| crystal | system | theory | Pd 3d5/2 binding energy (referenced to the Fermi level, calibrated to one measured line) [eV] | Pd 3d5/2 binding energy shift relative to the substrate peak [eV] |
|---|---|---|---|---|
| bare Pd(111) | surface Pd atom (bonded to 9 Pd, and to O of the adsorbate; 0.1 Å above the adsorbate-free surface's top heavy atom; one of 3 alike) beside adsorbed atomic O, coverage 0.95 per nm² | PBEsol ΔSCF on r²SCAN+rVV10 geometries | 335.47 | 0.38 |